{"compound": "Cs₂Se₃", "space_group": "Cmc2₁", "method": "r2SCANh", "theoretical minimum direct band gap [eV]": 1.73, "crystallographic density D_x [g/cm³]": 4.27, "signed distance to the hull of all other phases (positive above) [meV atom⁻¹]": -40}
{"compound": "DyZr₃Ir₂", "space_group": "Pmc2₁", "method": "r2SCAN", "ΔH_f [eV per atom]": -0.8}